DFT results

Compound	Case	Method	Remark	ΔE_seg (bulk Ir substitutional reference, negative = exothermic segregation) [eV]
W segregated at the Σ5 (210)[001] symmetric tilt grain boundary in fcc Ir	Ir substitutional site, 2.8 Å off the boundary plane, 1 solute/0.83 nm²	r2SCAN	this method missed its lab check	-0.11